## monoclinic Hf₀.₅Zr₀.₅O₂, space group P21/c, with Ge on 3.12% and Ce on 3.12% of cation sites, stress-free, one quasi-random Hf15Zr15GeCeO64 cell
r2SCAN+rVV10 results
mean Born effective charge on Ge atoms: 4.45 e
mean Born effective charge on Hf atoms: 5.19 e
mean Born effective charge on Zr atoms: 5.27 e
mean Born effective charge on Ce atoms: 5.44 e
mean Born effective charge on O atoms: -2.60 e